Simulation summary

rev-vdW-DF2//r²SCAN+rVV10 gives the reaction C2H2(g) → C2H2* (addition to dangling bonds; one C atom bonds to each site) at two neighbouring rebonded atoms at a step's foot (bare Si and bare Si) on clean silicon (001) 2×1 surface with SB steps of the rebonded type (cell cross-section 4.73 nm² parallel to the surface) (remark: r2SCAN+rVV10 missed its lab check on barriers; a barrierless path may exist; a higher saddle may lie on the way; a lower path may exist; a structure isn't fully relaxed; its electronic state is in doubt; the saddle may be that of another motion; the steps were kept buckled, though a level form with spins is lower in some methods; the surface has already gained unpaired spins) an activation barrier relative to the adsorbed state of 2.11 eV. rev-vdW-DF2//r²SCAN+rVV10 gives the reaction O-H* + TiCl4 → O-TiCl3* + HCl (first ligand exchange) on a-HfO₂ at a surface coverage of 6.7 OH/nm² (calculated in a cell of 1.19 square nanometers) (remark: r2SCAN+rVV10 missed its lab check on barriers; a higher saddle may lie on the way; a lower path may exist; no saddle was found; one patch of a glass that a learned potential made) an energy barrier relative to the adsorbed reactants of 1.12 eV. ωB97M-V//r²SCAN+rVV10 gives the etch step (*Ge)2(*SiF)GeF + HF(g) → (*Ge)2GeF2 + *SiHF (HF breaking the Ge-Si dimer bond) on (100)-(2×1) Si₀.₅Ge₀.₅ with one F on each dimer atom (simulation cell with a 1.22 nm² cross-section parallel to the surface) (remark: r2SCAN+rVV10 missed its lab check on barriers; one random arrangement of the alloy) an activation barrier relative to the adsorbed state of 1.85 eV. HSE06-D3(BJ)//r²SCAN+rVV10 predicts that the reaction SiH3(g) + H* → SiH4(g) (abstraction by a radical) at a surface C atom on H-covered diamond(001)-2×1 (cell cross-section 1.01 nm² parallel to the surface) (remark: r2SCAN+rVV10 missed its lab check on barriers) has an activation barrier relative to the adsorbed state of 0.77 eV, a TS energy vs. separated reactants of 0.55 eV, a ΔE‡_rev (adsorbed products) of 0.17 eV and an overall activation energy, largest rise from any state to a later one, with desorption included of 0.88 eV.